First-principles data

[r2SCAN+rVV10] α-cristobalite SiO2(101) with 4.9 single silanols per nm², reaction O-SiH2(NHtBu)* + MeOH → O-SiH2(OMe)* + tBuNH2 (co-reactant's ligand exchange; following O-H* + SiH2(NHtBu)2 → O-SiH2(NHtBu)* + tBuNH2; the grafted Si is bonded to one O of the surface), 1.63 nm² cell (remark: the saddle covers only part of the step; charges from the smooth valence density): Bader charge of the reacting Si atom at the transition state = 2.92 e, Bader charge of the reacting N atom at the transition state = -1.47 e
[r2SCAN+rVV10] otherwise H-passivated 4H-SiC(000-1) surface with bilayer-high steps, reaction H(g) + F* → HF(g) (abstraction by a radical) at a surface Si atom at a step's edge, a neighbouring Si bears H, 2.62 nm² cell: Bader charge of the reacting Si atom at the transition state = 2.65 e, Bader charge of the reacting F atom at the transition state = -0.81 e, Bader charge of the reacting H atom at the transition state = 0.30 e